Simulation summary

Crystal  System  Method  Remark  Result
the reaction cyclo[C(C(CH)(CH3))CHCHC(CH3)CHCH]* → cyclo[C(C(C)(CH3))CHCHC(CH3)CHCH]* + H* on Ru(0001)  -  harmonic transition-state theory on RPBE//rev-vdW-DF2  -  log10 k_fwd (s⁻¹) at 200 °C 10.2; log10 k_fwd (s⁻¹) at 300 °C 10.8; log10 k_fwd (s⁻¹) at 400 °C 11.1; base-10 logarithm of the per-site reverse rate constant in s⁻¹ at 300 °C and unit coverages 7.9
splitting of AlH2(N(CH3)3)* into AlH2* and N(CH3)3* on the Al/Sc termination of Al3Sc(111)  -  harmonic transition-state theory on rev-vdW-DF2  this method missed its lab check on barriers  log10 k_fwd (s⁻¹) at 200 °C 7.2; log10 k_fwd (s⁻¹) at 300 °C 8.3; log10 k_fwd (s⁻¹) at 400 °C 9.1; base-10 logarithm of the per-site reverse rate constant in s⁻¹ at 300 °C and unit coverages 8.3
the reaction MoOF4* → MoF4* + O* on Mo(321)  -  harmonic transition-state theory on r2SCAN+rVV10//rev-vdW-DF2  the same calculation in rev-vdW-DF2 missed its lab check on barriers; it probably has a faster way to split; no saddle, as the path falls straight to the products  log10 k_fwd (s⁻¹) at 200 °C 11.3; log10 k_fwd (s⁻¹) at 300 °C 11.5; log10 k_fwd (s⁻¹) at 400 °C 11.6; base-10 logarithm of the per-site reverse rate constant in s⁻¹ at 300 °C and unit coverages 1.3; log10 of the reaction probability per gas-surface collision at 300 °C 0.0
elementary step CH3CN* + * → CH2CN* + H* on Cu(111)  -  harmonic transition-state theory on optB88-vdW//rev-vdW-DF2  the same calculation in rev-vdW-DF2 missed its lab check on barriers  log10 k_fwd (s⁻¹) at 200 °C 0.2; log10 k_fwd (s⁻¹) at 300 °C 2.3; log10 k_fwd (s⁻¹) at 400 °C 3.8; base-10 logarithm of the per-site reverse rate constant in s⁻¹ at 300 °C and unit coverages 7.6; log10 of the reaction probability per gas-surface collision at 300 °C -8.7
reaction Ru(tmm)(CO)2* → Ru(tmm)(CO)* + CO* on Al-terminated RuAl(100)  tmm: trimethylenemethane  harmonic transition-state theory on optB88-vdW//rev-vdW-DF2  the same calculation in rev-vdW-DF2 missed its lab check on barriers; a bond is so stretched that an adsorbate may be little more than its pieces; the barrier may be far too high, as the path may not begin at the reactant's lowest pose  log10 k_fwd (s⁻¹) at 200 °C -2.1; log10 k_fwd (s⁻¹) at 300 °C 0.4; log10 k_fwd (s⁻¹) at 400 °C 2.1
reaction Ir(EtCp)(cod)* → Ir(cyclo[C(CHCH3)CHCHCHCH])(cod)* + H* on Ir(111) precovered with 5.0 O per nm²  1.61 nm² cell, cod: 1,5-cyclooctadiene  harmonic transition-state theory on rev-vdW-DF2  this method missed its lab check on clean surfaces' barriers; may be too fast, as any rise to the separated fragments isn't counted  log10 k_fwd (s⁻¹) at 200 °C 4.5; log10 k_fwd (s⁻¹) at 300 °C 5.9; log10 k_fwd (s⁻¹) at 400 °C 7.0
dissociation of adsorbed Al(CH3CH(CH3)O) into adsorbed Al and adsorbed CH3CH(CH3)O on the Al-terminated Al3Ti(110) surface  -  harmonic transition-state theory on RPBE//rev-vdW-DF2  -  log10 k_fwd (s⁻¹) at 200 °C 4.1; log10 k_fwd (s⁻¹) at 300 °C 5.5; log10 k_fwd (s⁻¹) at 400 °C 6.4; base-10 logarithm of the per-site reverse rate constant in s⁻¹ at 300 °C and unit coverages 6.9
the reaction CHCHC(CHC)CHC* + O* → CCHC(CHC)CHC* + OH* on Co(0001)  -  harmonic transition-state theory on optB88-vdW//rev-vdW-DF2  the same calculation in rev-vdW-DF2 missed its lab check on barriers  log10 of the forward rate constant in site⁻¹ s⁻¹ at 200 °C and unit coverages 0.3; log10 of the forward rate constant in site⁻¹ s⁻¹ at 300 °C and unit coverages 2.6; log10 of the forward rate constant in site⁻¹ s⁻¹ at 400 °C and unit coverages 4.2; base-10 logarithm of the per-site reverse rate constant in s⁻¹ at 300 °C and unit coverages 5.3
Cl scission step SiClOC(CH3)(CHC(CH3)(O))* → SiOC(CH3)(CHC(CH3)(O))* + Cl* on the Si termination of NiSi2(111)  -  harmonic transition-state theory on optB88-vdW//rev-vdW-DF2  the same calculation in rev-vdW-DF2 missed its lab check on barriers  log10 k_fwd (s⁻¹) at 200 °C 5.9; log10 k_fwd (s⁻¹) at 300 °C 7.1; log10 k_fwd (s⁻¹) at 400 °C 8.0; base-10 logarithm of the per-site reverse rate constant in s⁻¹ at 300 °C and unit coverages 6.0
the reaction CO2* → CO* + O* on N-terminated ε-TaN(10-11)  -  harmonic transition-state theory on rev-vdW-DF2  this method missed its lab check on barriers  log10 k_fwd (s⁻¹) at 200 °C 12.0; log10 k_fwd (s⁻¹) at 300 °C 12.2; log10 k_fwd (s⁻¹) at 400 °C 12.4; base-10 logarithm of the per-site reverse rate constant in s⁻¹ at 300 °C and unit coverages 4.0; log10 of the reaction probability per gas-surface collision at 300 °C 0.0
surface reaction SiHN(CH3)2_ads → N(CH3)2_ads + SiH_ads at the Ni/Si-terminated (111) surface of NiSi  -  harmonic transition-state theory on rev-vdW-DF2  this method missed its lab check on barriers  log10 k_fwd (s⁻¹) at 200 °C 11.6; log10 k_fwd (s⁻¹) at 300 °C 11.9; log10 k_fwd (s⁻¹) at 400 °C 12.1; base-10 logarithm of the per-site reverse rate constant in s⁻¹ at 300 °C and unit coverages 6.7
the reaction BN* → B* + N* on Co/Si-terminated CoSi(100)  -  harmonic transition-state theory on rev-vdW-DF2  this method missed its lab check on barriers; the saddle has no imaginary mode on a rigid slab  log10 k_fwd (s⁻¹) at 200 °C -5.7; log10 k_fwd (s⁻¹) at 300 °C -2.5; log10 k_fwd (s⁻¹) at 400 °C -0.2; base-10 logarithm of the per-site reverse rate constant in s⁻¹ at 300 °C and unit coverages 9.7
elementary step WF4* + * → WF3* + F* on W(110)  -  harmonic transition-state theory on optB88-vdW//rev-vdW-DF2  the same calculation in rev-vdW-DF2 missed its lab check on barriers  log10 k_fwd (s⁻¹) at 200 °C 5.8; log10 k_fwd (s⁻¹) at 300 °C 7.1; log10 k_fwd (s⁻¹) at 400 °C 7.9; base-10 logarithm of the per-site reverse rate constant in s⁻¹ at 300 °C and unit coverages 4.8; log10 of the reaction probability per gas-surface collision at 300 °C 0.0
reaction cod* → cyclo[CH2CH2CHCHCH2CHCHCH]* + H* on Rh(111)  cod: 1,5-cyclooctadiene  harmonic transition-state theory on r2SCAN+rVV10//rev-vdW-DF2  the same calculation in rev-vdW-DF2 missed its lab check on barriers; the slab's lower magnetic state isn't used  log10 k_fwd (s⁻¹) at 200 °C 11.5; log10 k_fwd (s⁻¹) at 300 °C 11.7; log10 k_fwd (s⁻¹) at 400 °C 11.9; base-10 logarithm of the per-site reverse rate constant in s⁻¹ at 300 °C and unit coverages 4.6; log10 of the reaction probability per gas-surface collision at 300 °C 0.0
the reaction NH* + O* → OH* + N* on Al-terminated θ-CuAl2(001)  -  harmonic transition-state theory on optB88-vdW//rev-vdW-DF2  the same calculation in rev-vdW-DF2 missed its lab check on barriers  log10 of the forward rate constant in site⁻¹ s⁻¹ at 200 °C and unit coverages -6.7; log10 of the forward rate constant in site⁻¹ s⁻¹ at 300 °C and unit coverages -3.2; log10 of the forward rate constant in site⁻¹ s⁻¹ at 400 °C and unit coverages -0.8; base-10 logarithm of the per-site reverse rate constant in s⁻¹ at 300 °C and unit coverages 8.1
CNH2_ads → CNH_ads + H_ads step on the Ru/Si-terminated surface of CsCl-type RuSi(110)  -  harmonic transition-state theory on optB88-vdW//rev-vdW-DF2  the same calculation in rev-vdW-DF2 missed its lab check on barriers  log10 k_fwd (s⁻¹) at 200 °C 1.0; log10 k_fwd (s⁻¹) at 300 °C 3.2; log10 k_fwd (s⁻¹) at 400 °C 4.7; base-10 logarithm of the per-site reverse rate constant in s⁻¹ at 300 °C and unit coverages 0.7